Calculated properties

triclinic Nb$_{10}$PtAu (P-1, #2)
functional: r²SCAN
volume: 17.7 Å³/atom

orthorhombic TaAlCo$_{2}$Cu$_{2}$ (Imm2, #44)
functional: GGA-PBEsol
volume: 12.4 Å³/atom

monoclinic Cs$_{2}$Zn$_{2}$STe$_{2}$ (C2/m, #12)
functional: HSE
volume: 34.7 Å³/atom

Sr2Ga2Ge (C2/m)
functional: PET-MAD-S 1.6 (machine-learned potential)
volume: 27.0 Å³/atom